ordered Ge$_{0.5}$Si$_{0.5}$O$_{2}$(010) slab (Cmmm), film thickness 15.3 Å by HSE06 hybrid DFT => mean distance to the nearest neighbour 1.791 Å, distance between the film's outermost nuclei 14.56 Å, shortest distance between two atoms 1.687 Å
TaMo8 (I4/mmm), (110) surface, 13.3 Å film by r2SCAN meta-GGA => mean distance to the nearest neighbour 2.686 Å, distance between the film's outermost nuclei 11.10 Å, shortest distance between two atoms 2.655 Å